Within mBEEF, GaInAs₂ (R3̄m, no. 166) is found to have an average DOS within approximately ±0.4 eV of the Fermi level of 0.046 states/eV per atom. Ag₃CuAu₄Sc₄ (I4mm, no. 107) was studied in DFT (r2SCAN), where its average DOS within approximately ±0.4 eV of the Fermi level equals 0.349 states/eV per atom, its maximum zone-centre phonon frequency ω_max of the modelled cell equals 241.7 cm^-1 and its formation energy referenced to the P4/mmm phases of ScAuAg and ScAuCu equals 8.302 meV atom⁻¹.